DFT results

vacant O site near the interface of SiO2 on the (001) surface of Si0.75Ge0.25 strained to Si, 5.7 Å into the amorphous SiO2 from interface 1, total charge 0, reaction: Si-Si + HCl → Si-Cl + H-Si | HISS (remark: one path at one site in one model; an end point may not be fully relaxed; may include a change elsewhere in the stack; not checked against measurements) | formation energy of the final state from the neutral site and gas-phase HCl -1.44 eV